Crystal; Space group; Theory; Relative energy E_rel (reference: P63/mmc structure) [meV per atom]
BN; F-43m, No. 216; LDA; -64.61